Simulation summary

When an Ag dopant on a Cu site (Ag$_{\mathrm{Cu}}$) in infinite-layer CuSrO$_{2}$ in P4/mmm, no. 123 (on 1 of 8 sublattice sites) is calculated with HSE06 (remark: doubtful: it includes the strain energy of another functional's geometry), the substitution energy E$_{sub}$ is 1.1 eV.